{"formula": "HfZrTi2O8", "sg": "Pmm2", "case": "+4.5% shear strain between [001] and [010]", "xc": "r2SCAN+D3(BJ)-ATM", "hole mass (harmonic mean over directions) [m_e]": 1.832, "energy relative to the unstrained cell [meV/atom]": 2.427, "shear stress [GPa]": 1.401}
{"formula": "CaZn3S4", "sg": "P3m1", "xc": "PBEsol", "hole mass (harmonic mean over directions) [m_e]": 0.634}